[HSE06] WZnN2 (P63mc, No. 186): mean density of states in a window of roughly ±0.4 eV centred on E_F = 0.014 states/eV per atom
[r2SCAN+D3(BJ)] CuTeSeCl (P21/c), sheet, 3 layers: calculated bandgap = 0.99 eV
[AM05] Al2Mn2YC (P4/mmm, No. 123): mean density of states in a window of roughly ±0.4 eV centred on E_F = 0.556 states/eV per atom, electron spin polarization in an energy window around E_F = -16.11 %, max. atomic spin moment m_s = 1.144 Bohr magnetons
[LAK] BeSrAsH (P4/nmm, No. 129), neutral Sr vacancy (VSr), 32 atoms per supercell, pure elements as reference (remark: doubtful: it includes the strain energy of another functional's geometry): ΔE_f = 5.21 eV
[PBE0] ordered In0.875Ga0.125As0.625Sb0.375 (R3m, No. 160), neutral interstitial As (As_i), 48-atom simulation cell: calculated E_LUMO − E_HOMO = 0.000 eV
[HSE12] Bi2AgPt (P-3m1, No. 164), (10-10)-oriented surface, d_slab = 11.5 Å (remark: doubtful: it includes the strain energy of another functional's geometry): surface formation energy = 0.62 J/m^2
[HSE06] PbSe2 (I4/mcm): calculated E_LUMO − E_HOMO = 0.171 eV
[PBEsol] InZn2La2 (P4/mbm, No. 127), (100)-oriented surface, d_slab = 7.2 Å: mean density of states in a window of roughly ±0.2 eV centred on E_F = 1.029 states/eV per atom